First-principles data

Calculations on orthorhombic Sn3Au6In2Sr4Ge5 (Fmm2, no. 42) with DFT (PBEsol) yield a DOS within ~0.4 eV of EF of 0.289 states/eV per atom.
Calculations on orthorhombic Co2ZrEr (Amm2, no. 38) with MACE-MPA-0 (machine-learned potential) yield a compression modulus of 99 GPa.